Task: estimate the RPBE + defect scattering theory result for O at a vacancy of Au near Au on Al's site in AuAl (P21/m) (replacing one 2e Al atom whose nearest neighbor is Au at 2.59 Å, cell with β = 92°) (remark: not checked against measurements).
Answer: isotropic average of the dilute-limit defect resistivity per at.% 23.9 μΩ cm per at.%

Q: What does r2SCAN + defect scattering theory give for the rearranged defect that began as C on Al's site in Al3Ir (P63/mmc) (begun on the 4f Al site) (remark: not checked against measurements; the lattice has imaginary phonons in one or more functionals; may not be converged with the cell's size; a host atom left its site as it relaxed; may depend on the cell's size; another form has nearly the same energy)?
A: The isotropic average of the dilute-limit defect resistivity per at.% is 124 μΩ cm per at.%, the a-axis residual resistivity per atomic percent in the dilute limit is 115 μΩ cm per at.% and the dilute-limit defect resistivity per at.% for current along c is 141 μΩ cm per at.%.

Q: What does PBEsol + defect scattering theory give for the O-vacancy pair (O$_{i}$–v$_{Al}$) in monoclinic Al$_{8}$Mo$_{3}$ (No. 12) (vacancy on the 4i Al site whose nearest neighbor is Al at 2.68 Å, cell with β = 101°) (remark: not checked against measurements; only the initial slope, as a whole at.% may add far less; may not be converged with the cell's size; may not be converged with the k-points)?
A: The isotropic average of the dilute-limit defect resistivity per at.% is 4380 μΩ cm per at.%.

Q: What does RPBE + defect scattering theory give for the O-vacancy pair (O$_{i}$–v$_{Al}$) in tetragonal CuAl$_{2}$ (No. 140) (remark: not checked against measurements)?
A: The isotropic average of the dilute-limit defect resistivity per at.% is 11.6 μΩ cm per at.%.